r2SCAN gives zinc metagermanate (ZnGeO₃) (space group Amm2) an ε(0) of 6.5.

r2SCAN and HSE06 predicts that SrAg(SeO3)2 (space group C2/c) has an ε(0) of 7.5.

r2SCAN+U and HSE06 predicts that Zn2FeCr3O8 (space group R-3m) has an ε(0) of 10.5.

r2SCAN gives Cu2Al2SeS3 (space group C2) an ε(0) of 8.2.

r2SCAN+U and HSE06 predicts that InWO₄ (space group Cmmm) has an ε(0) of 24.4.

r2SCAN and HSE06 predicts that Cs₂AgF₄ (space group Cmce) has an ε(0) of 7.0.

r2SCAN and r2SCAN+rVV10 predicts that K₂PrI₅ (space group Pnma) has an ε(0) of 7.7.

r2SCAN+U and HSE06 predicts that inverse spinel NiFe2O4 (space group Imma) has an ε(0) of 13.2. As measured, NiFe2O4 (spinel, Fd-3m) has a static permittivity of 8.9 (microwave ferrite material).